Calculations on an O atom (bonded to 2 In and 1 Ga; 3.46 Å from the defect) at interstitial H (charge -1; as a hydroxyl; nearest metals Ga at 2.5 Å, Zn at 2.7 Å, In at 2.7 Å, Zn at 3.1 Å and In at 3.2 Å) in amorphous In-Ga-Zn-O (In:Ga:Zn = 4:1:1) with HSE06 on r²SCAN geometries (remark: such values missed their lab check; a learned potential made the glass; it may ionize in a larger cell; metals trap two of the electrons, and in HSE06 such forms are almost never as stable as charge +1) yield a quadrupole coupling C_Q of ¹⁷O of -3.69 MHz. Calculations on an In atom (bonded to 2 O of the surface) of intact adsorbed InCp on amorphous InGaZnO4 surface at a coverage of 6.9 OH per nm² (at a coverage of 0.86/nm²) with PBEsol ΔSCF on r²SCAN+rVV10 geometries (remark: its lab check passed, but had no case like this; one small patch, and a learned potential made the glass; the surface is metastable, as it has a lower form; partly dissociated, with a bond stretched by over 18%) yield a core-level In 3d5/2 binding-energy shift (relative to the substrate's own line) of 0.64 eV.